Calculated properties

When an O atom (bonded to 2 In and 1 Ga; 3.77 Å from the defect) at an O vacancy (charge 0; the missing O was bonded to 2 In and 1 Ga; nearest metals Ga at 1.8 Å, In at 1.8 Å, In at 2.7 Å, Ga at 2.9 Å and Zn at 3.3 Å) in amorphous InGaZnO4 of low density (5.53 g/cm³) is calculated with LAK on r2SCAN geometries (remark: such values missed their lab check; a learned potential made the glass), the quadrupole coupling C_Q of ¹⁷O is 3.51 MHz.